First-principles data

Task: estimate the r2SCAN result for IrPtSi<sub>2</sub> (space group P2<sub>1</sub>/m) (-3.6% biaxial strain parallel to (001)).
Answer: electronic DOS in a window of about ±0.2 eV centered on the Fermi energy 0.123 states/eV per atom

Task: estimate the PBE result for La<sub>2</sub>MnFeO<sub>6</sub> (space group R-3).
Answer: electronic DOS in a window of about ±0.2 eV centered on the Fermi energy 0.331 states/eV per atom, spin polarization P close to the Fermi level -99.93 % and max. atomic spin moment m<sub>s</sub> 3.456 Bohr magnetons

Q: What does PBE give for Hf<sub>6</sub>CoBi<sub>2</sub> (space group P-62m)?
A: The electronic DOS in a window of about ±0.2 eV centered on the Fermi energy is 0.644 states/eV per atom.

Task: estimate the WC result for Ba<sub>2</sub>ZrRuO<sub>6</sub> (space group Fm-3m).
Answer: electronic DOS in a window of about ±0.2 eV centered on the Fermi energy 0.270 states/eV per atom, spin polarization P close to the Fermi level -94.91 % and max. atomic spin moment m<sub>s</sub> 1.329 Bohr magnetons